Crystal & Space group & System & Theory & Density of states within about 0.4 eV of the Fermi energy [states/eV per atom] \\
\hline
tetragonal Ca2Pt3CuGa4 & No. 115 & point defect Ag(Cu), 1 in 4 & DFT (PBEsol) & 0.481 \\
HfTi5C3N3 & P4mm & neutral C vacancy (site 3 of 3), 48-atom cell & HISS & 0.253 \\